α-alumina, point defect As_Al, net spin 1 μB at charge +1 and 0 μB at charge 0; DD-r2SCAN (remark: one charge is never the lowest (negative U)); configuration coordinate displacement ΔQ for the +1/0 transition: 1.49 amu^½ Å; max. atomic displacement, +1/0: 0.14 Å
6-cation-layer brookite TiO2(001) slab in vacuum, indexed on a 9.2 × 5.4 × 5.1 Å cell, with 1 × (3 O replaced by 2 N) on each face per 50 Å² cell; r2SCAN+rVV10 (remark: not checked against measurements; these methods wrongly put other TiO2 phases below rutile); relative energy with respect to bulk rutile (P42/mnm) and isolated NH3 and H2O molecules at 0 K: 717.2 meV per cation; E_bulk(parent crystal) − E_bulk(rutile, P42/mnm): -15.8 meV per cation
rhombohedral InGaZnO4 (R3m) with Pb substituting for 25% of the Ga (3.1×10²¹ dopants per cm³), crystal with Ga and Zn in separate layers, periodic array of neutral dopants, at the undoped r2SCAN lattice, no spin-orbit coupling; LAK on r2SCAN geometries (remark: not checked against measurements; its carriers are neither clearly free nor bound); magnetic moment per dopant atom: 0.73 Bohr magnetons; local magnetic moment of Pb: 0.23 Bohr magnetons; magnetic moment on the neighbours of Pb: 0.43 Bohr magnetons
a-In-Zn-O (cation ratio In:Zn = 5:1), In atom (neighbours O at 2.14, 2.15, 2.20, 2.33 and 2.41 Å; H at 1.77 Å; nearest metal Zn at 3.06 Å; 1.77 Å from the defect) at interstitial H (charge -1; as H on metal; nearest metals In at 1.8 Å, In at 1.9 Å, In at 3.0 Å, In at 3.5 Å and Zn at 3.6 Å); HSE06 ΔSCF on r2SCAN geometries (remark: not checked against measurements; a learned potential made the glass; usually not the lowest form at this charge; without the cell's charged background, about 0.2 eV higher per unit of positive charge); ΔBE(In 3d) relative to the In mean in the defect-free film: 0.16 eV
C on O's site with added H near the interface of amorphous Al2O3 on β-Ga2O3(-201), 0.8 Å into the β-Ga2O3 from interface 1; TASK (remark: one site in one model; a metastable level in HSE06; the passivant doesn't stay bonded at the defect; includes a wider rearrangement of the stack; an unsure charge correction; the same calculation in HSE06 missed its lab check); (+5/+4) charge transition level above the VBM of β-Ga2O3: 2.96 eV
4H-silicon carbide, defect pair of substitutional vanadium on the silicon site and substitutional beryllium on the silicon site, 4H polytype, charge -2, spin 1/2, on the hexagonal site of Si and the quasi-cubic site of Si, about Cs symmetry; r2SCAN on HSE06 geometries; net unpaired spin on all beryllium atoms combined: -0.01 electrons; net unpaired spin on all carbon atoms combined: -0.07 electrons; net unpaired spin on all silicon atoms combined: 0.07 electrons; net unpaired spin on all vanadium atoms combined: 1.01 electrons
clean Ge(001)-2×1, reaction AsH3(g) → AsH2* + H* (dissociative adsorption; AsH2 goes to the B atom and H to the Ge atom) at the two atoms of one dimer (bare Ge and bare B), 2.56 nm² cell; r2SCAN+rVV10 (remark: this method missed its lab check on barriers); activation energy from the adsorbed state: 0.69 eV; ETS relative to separated reactants: -0.21 eV; ΔE‡_rev: 1.37 eV
1,3-dimethylimidazol-2-ylidene adsorbed on TiN(111), with a full layer of O in the places of the next N, and H on one O in three, coverage 1.08 per nm², reacted: C5H9N2 (with H from the surface, unbound); r2SCAN+rVV10 (remark: an idealized termination); shortest adsorbate–surface C–H distance: 1.07 Å
IGZO (InGaZnO4) (space group No. 10), W_In–Li_Zn pair, Ga and Zn ordered in rows, charge +1, spin 1/2, on the In site with 6 O at a mean 2.19 Å, about C1 symmetry, nucleus: O with 1 W at 2.00 Å, 1 Zn at 2.06 Å and 2 In at 2.22 to 2.24 Å, 2.0 Å from the atom with the most spin; DD-PBE0 on HSE06 geometries (remark: sensitive to the k-mesh); isotropic hyperfine interaction with the oxygen-17 nucleus: -3.02 MHz; uniaxial hyperfine constant b of the oxygen-17 nucleus (A∥ = a + 2b): -6.12 MHz; e²qQ/h for ¹⁷O: -0.94 MHz; spin density integrated over the atom's Voronoi cell: 0.047 electrons
amorphous Ga-Zn oxide (Ga:Zn = 1:2), Zn atom (bonded to 4 O; 3.61 Å from the defect) at an O vacancy holding one H (charge +1; as H on metal; the missing O was bonded to 1 Ga and 3 Zn; nearest metals Ga at 1.9 Å, Zn at 2.0 Å, Zn at 2.5 Å, Zn at 2.6 Å and Zn at 3.5 Å); LAK on r2SCAN geometries (remark: such values missed their lab check; a learned potential made the glass); ⁶⁷Zn quadrupole coupling C_Q (eQV_zz/h): -20.9 MHz
zinc-blende GaP (space group F-43m), O on P's site next to interstitial H, charge +2, Cs symmetry, local vibrational mode: the 2nd highest of 4, a bend or wag of H across its bond to O; HSE06 at r2SCAN's lattice; vibrational wavenumber in the harmonic approximation using a cell with 64 sites and a single k point: 1024 cm⁻¹
polar orthorhombic (Pca21) HfO2 with Y on 12.5% of the cation sites and compensating vacancies on 3.12% of the O sites, (111) film at 0% biaxial strain, one quasi-random Hf28Y4O62 cell, uniform polarization reversal with oxygen crossing the cation planes, through Pbcm; LDA (remark: not checked against measurements); energy barrier for polarization reversal: 180.1 meV per formula unit; ΔE between final and initial polarization states, E_final − E_initial, with dopants kept on their original sites: 20.0 meV per formula unit; Ps along c (ΔP/2): 71.0 μC/cm2
non-polar orthorhombic (Pbcn) Hf0.5Zr0.5O2 with N on 1.56% of the anion sites and F on 1.56% of the anion sites, stress-free, one quasi-random Hf16Zr16O62NF cell; HSE06 on r2SCAN+rVV10 geometries (remark: not checked against measurements); E_HOMO − E_HOMO(polar Pca2_1 phase), anion-aligned: 0.09 eV; CBO with respect to the polar Pca21 phase, aligned at the anions: 0.18 eV
HNMe2 adsorbed on GaN(0001), with three F for every four top Ga atoms, coverage 0.95 per nm², intact; RPBE-D3//r2SCAN+rVV10 (remark: not checked against measurements; the slab has an unscreened polarization field; a bond of the surface opens); adsorption energy E_ads (negative = exothermic): -2.14 eV
Ni(111) (clean surface), ordered monolayer of the alkyne C8H6 (R-C≡CH → RCC* + ½ H2, R = phenyl), 4.81 molecules per nm², 2 per cell; optB88-vdW on rev-vdW-DF2 geometries (remark: not checked against measurements; uncertain by about 0.2 μB); spin moment of the ferromagnetic slab after coating minus that before: -1.3 μB per molecule
Rh_Si in NiSi(010) (Ni/Si-terminated, site depth 1.6 Å), axes b < a < c; BEEF-vdW on rescaled rev-vdW-DF2 geometries (remark: the same calculation in rev-vdW-DF2 missed its lab check on pure metals; a host atom moved far off its site); substitution energy of Rh for Si relative to bulk Rh and bulk Si: 0.39 eV; ΔE_seg (this site minus the equivalent site at 5.0 Å depth): -1.33 eV
atomic Br adsorbate on Si-terminated Mo3Si(110) with a preadsorbed Si density of 11.8 per nm², 1.35 nm² cell; r2SCAN+rVV10//rev-vdW-DF2 (remark: the same calculation in rev-vdW-DF2 missed its lab check on clean surfaces; the surface itself rearranges); E_ads (negative if bound): -3.17 eV; coverage-induced change in adsorption energy from the clean surface (positive if weaker): -0.20 eV
gaseous Fe(acac)3, name: tris(acetylacetonato)iron; binary-encounter-Bethe (BEB) theory on Hartree-Fock orbitals with an ωB97M-V threshold (remark: not checked against measurements; its ionization threshold is unsure); peak value of the total electron ionisation cross-section Q_ion: 44.7 Å²; E(σ_max) for electron-impact ionization: 83 eV
amorphous Ga2O3, Ga atom (bonded to 4 O and 1 H; to 4 O without the defect; 1.78 Å from the defect) at an O vacancy holding one H (charge +1; as H on metal; the missing O was bonded to 3 Ga; nearest metals Ga at 1.8 Å, Ga at 2.2 Å, Ga at 2.3 Å, Ga at 3.1 Å and Ga at 3.6 Å); r2SCAN (remark: such values missed their lab check; a learned potential made the glass); C_Q (e²qQ/h) of ⁷¹Ga: -26.4 MHz; ηQ: 0.35
surface reaction CH3CH2I(ads) → C2H5(ads) + I(ads) on Ru(0001) precovered with 1.9 ethylcyclopentadienyl groups per nm², 1.59 nm² cell; harmonic transition-state theory on r2SCAN+rVV10//rev-vdW-DF2 (remark: the same calculation in rev-vdW-DF2 missed its lab check on clean surfaces' barriers; further bonds break past the saddle); log10 of the forward rate constant in s⁻¹ at 200 °C: 11.5; log10 of the forward rate constant in s⁻¹ at 300 °C: 11.8; log10 of the forward rate constant in s⁻¹ at 400 °C: 11.9; log10 kb (s⁻¹ per site, unit coverages) at 300 °C: -1.9
gas-phase reaction MoCp2 + Si(OH)(OSiH3)3 → MoH(OSi(OSiH3)3)Cp2, second reactant: a molecular model of a lone silanol; surface modeled: silica; ωB97M-V//ωB97X-D3(BJ); ratio of the Eckart tunneling-corrected to the uncorrected rate constant at 100 °C (highest TS, singlet pathway): 2.8; ratio of the Eckart tunneling-corrected to the uncorrected rate constant at 200 °C (highest TS, singlet pathway): 1.9; ratio of the Eckart tunneling-corrected to the uncorrected rate constant at 300 °C (highest TS, singlet pathway): 1.5; ratio of the Eckart tunneling-corrected to the uncorrected rate constant at 400 °C (highest TS, singlet pathway): 1.4
am-SiO2 with a surface F concentration of 4.1 at./nm², surface Si atom (bonded to 3 O, and to C of the adsorbate; 3.3 Å below the adsorbate-free surface's top heavy atom) beside reacted CF2 (inserted into a surface Si-O bond), coverage 0.69 per nm²; HSE06 ΔSCF on r2SCAN+rVV10 geometries (remark: its lab check passed, but had no case like this; one small patch, and a learned potential made the glass; the surface is metastable, as it has a lower form; other products may be lower); binding energy Eb of the silicon 2p3/2 level with respect to the vacuum level of the surface without adsorbates (calibrated to one measured line): 109.05 eV; Si 2p3/2 binding energy shift relative to the substrate peak: -0.52 eV
Mo(110)/w-Al0.67Sc0.33N(0001)/Mo(110) capacitor in short circuit, 8 cation planes thick, ordered alloy with zigzag chains of the rarer cation, bcc Mo strained to fit the film, abrupt single-domain model, with Ru in place of the metal of the electrode's first plane at its top interface; PBEsol on r2SCAN+rVV10 geometries (remark: not checked against measurements; an electrode reconstructed); polarisation-induced change in mean electron barrier Δφn (both interfaces, up state minus down state): -0.24 eV; energy difference between polarization states (up minus down): -0.79 J/m2
Si–Si bond rupture in aqueous medium with F⁻ as the etching species (silicon represented by the cluster SiH2(SiH3)–SiH3), 2 further explicit waters, etchant at 1 mol/L, associative path; LC-ωPBE-D3(BJ)/SMD//B3LYP-D4 (remark: this method missed its lab check); Gibbs energy change ΔG for forming the prereaction complex from the separated reactants at 25 °C: 32.4 kJ/mol; G_rel of the 1st TS (forming Si–F bond, 25 °C, zero at separated reactants): 56.2 kJ/mol; ΔG(INT1, adduct) at 25 °C relative to separated reactants: 49.5 kJ/mol; Gibbs free energy of the second intermediate (bond cleaved, new group on the central atom) relative to the separated reactants at 25 °C: 102.9 kJ/mol; ΔG(25 °C) for separated reactants → TS3 (H transfer accompanying Si–O formation): 101.0 kJ/mol; G_rel of the product complex (25 °C, reference: infinitely separated reactants): -25.2 kJ/mol